{"formula": "amorphous InGaZnO4 (cooled at 3 K/ps)", "case": "O atom (bonded to 1 In, 1 Ga and 1 Zn; to 2 In, 1 Ga and 1 Zn without the defect; 3.17 Å from the defect) at interstitial H (charge +1; as a hydroxyl; nearest metals Zn at 2.4 Å, In at 2.6 Å, In at 2.7 Å, Zn at 2.9 Å and Zn at 3.0 Å)", "xc": "LAK on r²SCAN geometries", "remark": "such values missed their lab check; a learned potential made the glass", "¹⁷O quadrupolar coupling constant C_Q [MHz]": 4.92}
{"formula": "alpha-Al2O3", "sg": "R-3c", "case": "Al vacancy, minimum-energy configuration at every charge state", "xc": "HSE06 hybrid DFT", "remark": "the supercell may bias an open shell's anisotropy; not checked against measurements", "thermodynamic transition level ε(-2/-3) relative to the valence band maximum at a hydrostatic volumetric strain of -1.5% [eV]": 1.915, "thermodynamic transition level ε(-2/-3) relative to the valence band maximum at a hydrostatic volumetric strain of +1.5% [eV]": 1.856, "CTL (-2/-3) referenced to the valence band edge, -2% in-plane biaxial strain on (001) [eV]": 1.885, "CTL (-2/-3) referenced to the valence band edge, +2% in-plane biaxial strain on (001) [eV]": 1.687, "CTL (-2/-3) from the valence band edge at -1% strain, [100] uniaxial loading, most favourable orientation [eV]": 1.898, "CTL (-2/-3) from the valence band edge at +1% strain, [100] uniaxial loading, most favourable orientation [eV]": 1.861}
{"formula": "amorphous HfO2 with a surface OH density of 6.7 nm⁻²", "case": "F atom (in C5HF6O2; bonded to C; one of 6 alike) of reacted hexafluoroacetylacetone (enol) (split into C5HF6O2 (on Hf) and H (on O)), surface coverage 0.84 nm⁻²", "xc": "PBEsol ΔSCF on r²SCAN+rVV10 geometries", "remark": "its lab check passed, but had no case like this; one small patch, and a learned potential made the glass; other products may be lower", "binding energy Eb of the fluorine 1s level with respect to the vacuum level of the surface without adsorbates (calibrated to one measured line) [eV]": 692.64}
{"formula": "reactant-side complex (gas-phase insertion, WCl5 + SiCl2 → W(SiCl3)Cl4)", "case": "doublet state", "xc": "PBE0-D3(BJ)//ωB97X-D3(BJ)", "remark": "not checked against measurements; strong spin-orbit coupling is left out", "enthalpy relative to the separated reactants at 298 K [kJ/mol]": -64.7}